Simulation summary

compound & space group & case & functional & computed minimum vertical band gap [eV] \\
\hline
SrCs2F4 & I4/mmm, #139 & at 4 GPa & HSE & 8.056 \\